Computed values

cubic perovskite BTO by PBE => formation enthalpy -3.09 eV atom⁻¹ [lab value: BaTiO3 (α): formation enthalpy -1651.8 kJ/mol (298 K)]
Cs2O (Pnma) by r2SCAN => formation enthalpy -1.08 eV atom⁻¹ [lab value: Cs2O (R-3m): formation enthalpy -82.1 kcal/mol (298 K)]